At the r2SCAN ΔSCF on r2SCAN+rVV10 geometries level, a surface Ti atom (bonded to 8 Si, and to Xe of the adsorbate; 0.1 Å below the adsorbate-free surface's top heavy atom) beside reacted XeF2 (split into Xe (on Ti) and 2 × F (on Ti)) on clean C54-TiSi2(001) slab (adsorbed at an areal density of 0.64/nm²) (remark: its lab check passed, but had no case like this; the thin slab distorts; the surface is metastable, as it has a lower form; other products may be lower) shows a XPS chemical shift of Ti 2p3/2 from the substrate component of 0.34 eV, an initial-state component of the Ti 2p3/2 binding energy shift with respect to the substrate line of 0.66 eV and a final-state contribution to the Ti 2p3/2 core-level shift relative to the substrate peak of -0.32 eV.
According to PBEsol ΔSCF on r2SCAN+rVV10 geometries, a surface Ti atom (bonded to 5 N, and to Cl of the adsorbate; 0.1 Å above the adsorbate-free surface's top heavy atom; one of 2 alike) beside the adsorbed product of the step MoO2Cl* → MoO2* + Cl* (earlier: MoO2Cl2 dissociates at its bond to Cl) on pristine TiN (100) facet (adsorbed at an areal density of 0.86/nm²) (remark: its lab check passed, but had no case like this; the product may have lower forms) has a XPS chemical shift of Ti 2p3/2 from the substrate component of 0.52 eV.
According to r2SCAN ΔSCF on r2SCAN+rVV10 geometries, a Ti atom (in Cl2HOTi; bonded to O and 2 Cl, and to 2 O of the surface) of the adsorbed product of the step O-TiCl3* + H2O → O-TiCl2(OH)* + HCl (earlier: TiCl4 binds at O-H and loses Cl as HCl) on (001)-oriented anatase TiO2 after surface hydroxylation (4.7 × 10¹⁴ terminal OH groups/cm²) (adsorbed at an areal density of 0.78/nm²) (remark: not checked against measurements; the real surface's full reconstruction is left out; the product may have lower forms; less sure, as electrons probably drifted into a level that the hole pulls down; less sure for a transition metal in a compound) has a Ti 2p3/2 binding energy shift relative to Ti bonded to 4 Cl in gas-phase TiCl4 of -1.46 eV and a Ti 2p3/2 final-state shift (screening part only) vs. Ti bonded to 4 Cl in TiCl4(g) of -1.13 eV.
At the r2SCAN ΔSCF on r2SCAN+rVV10 geometries level, a Ti atom (bonded to 4 N, and to O of the surface) of intact adsorbed Ti(NMe2)4 on pristine MgO (100) facet (adsorbed at an areal density of 0.71/nm²) (remark: not checked against measurements; less sure for a transition metal in a compound) shows a core-level Ti 2p3/2 binding-energy shift (relative to Ti bonded to 4 N in gaseous Ti(NMe2)4) of 0.12 eV, an initial-state part of the Ti 2p3/2 shift (relative to Ti bonded to 4 N in gaseous Ti(NMe2)4) of 1.17 eV and a final-state (screening) part of the Ti 2p3/2 shift (relative to Ti bonded to 4 N in gaseous Ti(NMe2)4) of -1.05 eV.